Task: estimate the r2SCAN+rVV10 result for a Cl atom (in Cl3HOV; bonded to V; accepting 2 H bonds from O) of the adsorbed product of the step O-H* + VOCl3 → O-VCl3(OH)* on hydroxylated α-cristobalite SiO2(101) (single silanols, 4.9 OH/nm²) (0.61 nm⁻² coverage) (remark: the product may have lower forms).
Answer: d_Cl-V 2.50 Å, d_min(H···A) for H-bonds accepted from O 2.13 Å and z coordinate relative to the highest non-hydrogen atom of the slab without adsorbate 1.5 Å